Simulation summary

compound, symmetry, case, method, remark, result
Mo₃W, Cmmm, "substitutional Ta impurity at the Mo site (next to 8 Mo), 8.33% Ta", DFT-PBEsol, "doubtful: the k-mesh, or the interpolation on it, may be too coarse", density of states N(E) averaged over approximately E_F ± 0.4 eV 0.534 states/eV per atom
Ta3Mo2C5, Immm, -, DFT-r2SCAN, -, density of states N(E) averaged over approximately E_F ± 0.4 eV 0.434 states/eV per atom
Ag₃Au, P6̄m2, "neutral vacancy on the Au sublattice, 36-atom cell", DFT-PBE, -, density of states N(E) averaged over approximately E_F ± 0.4 eV 0.298 states/eV per atom
CoMoSi, F4̄3m, "substitutional vanadium impurity at the Mo site, 1 in 8", DFT-PBEsol, doubtful, density of states N(E) averaged over approximately E_F ± 0.4 eV 0.989 states/eV per atom; near-E_F spin polarization 21.91 %
MoN, P6₃/mmc, "neutral vacancy on the N sublattice, 32-atom cell", DFT-r2SCAN, -, density of states N(E) averaged over approximately E_F ± 0.4 eV 0.400 states/eV per atom
MoTiPdS₆, Cm, "substitutional Sb impurity at the S site (site 1 of 6), 1 in 30", r2SCAN+rVV10, -, density of states N(E) averaged over approximately E_F ± 0.4 eV 0.271 states/eV per atom
PtHfSe₃Te, Pm, -, r2SCAN+D3(BJ), -, density of states N(E) averaged over approximately E_F ± 0.4 eV 0.173 states/eV per atom
Ti₂ZrHfN₂, Cmmm, "neutral vacancy on the Hf sublattice, 24-atom cell", DFT-PBEsol, -, density of states N(E) averaged over approximately E_F ± 0.4 eV 0.608 states/eV per atom
Ag₄OF, P2/m, -, DFT-r2SCAN, -, density of states N(E) averaged over approximately E_F ± 0.4 eV 0.236 states/eV per atom; excess enthalpy over a mechanical mixture of P3̄m1 Ag₂F and P3̄m1 Ag₂O -16.04 meV per atom
VZrP, Pnma, -, DFT-PBE, -, density of states N(E) averaged over approximately E_F ± 0.4 eV 0.511 states/eV per atom
Au₅Sb, R32, -, DFT-PBEsol, doubtful, density of states N(E) averaged over approximately E_F ± 0.4 eV 0.291 states/eV per atom
Ni₃CoSi₈, Cmmm, "neutral vacancy on the Ni sublattice (site 2 of 2), 24-atom cell", DFT-PBEsol, -, density of states N(E) averaged over approximately E_F ± 0.4 eV 0.269 states/eV per atom